Computed values

formula & symmetry & functional & cell volume per atom [Å3/atom] \\
\hline
Cu2AuSiSe4 & I-42m & r²SCAN & 22 \\
triclinic C$_{9}$H$_{8}$MnO$_{8}$ & P-1 & r²SCAN+rVV10 & 9 \\